Computed values

Ca3SiO (Pnma) was studied in r2SCAN, where its enthalpy of formation equals -1.64 eV per atom.

When In2S3 (I41/amd) is measured, the formation enthalpy is -355.8 kJ/mol (298 K). In₂S₃ (I4₁md) was studied in r2SCAN+rVV10, where its enthalpy of formation equals -0.66 eV per atom.

Experimentally, Ni3Sb (Pmmn) has a formation enthalpy of -75.3 kJ/mol (δ). Ni3Sb (Pmmn) was studied in r2SCAN, where its enthalpy of formation equals -0.09 eV per atom.

Within r2SCAN, CaGa₅O₈ (F4̄3m) is found to have an enthalpy of formation of -2.07 eV per atom.

Within r2SCAN, HfTi₂N₄ (Cmcm) is found to have an enthalpy of formation of -1.74 eV per atom.

PdVO₄ (I4₁md) was studied in r2SCAN, where its enthalpy of formation equals -1.58 eV per atom.

Hf₂NbTe₂ (I4/mmm) was studied in r2SCAN+D4, where its enthalpy of formation equals -0.69 eV per atom.

Zr₂TiO₆ (P4₂/mnm) was studied in HSE06, where its enthalpy of formation equals -3.40 eV per atom.